First-principles data

Calculations on the initial uptake of MoCl5 after the inhibitor butyl(dimethylamino)dimethylsilane (100 Pa; a full layer wherever it stays) on bare TiN(100) vs. amorphous SiO2 (4.1 OH nm⁻²) (P_prec = 10 Pa) with transition-state theory on optB88-vdW//r²SCAN+rVV10 (no better than guessing on published processes) (remark: r2SCAN+rVV10 missed its lab check on sticking probabilities; first steps on ideal surfaces, not a film's selectivity; one patch of a glass that a learned potential made; the slab has a lower form; this approach missed its lab check on selectivity; uptake on SiO2 is rough; uptake on TiN(100) may be too high) yield a log10 of the uptake rate on TiN(100) over that on SiO2 at 250 °C of 8.8 and a log10 of the uptake rate on TiN(100) over that on SiO2 at 400 °C of 7.8.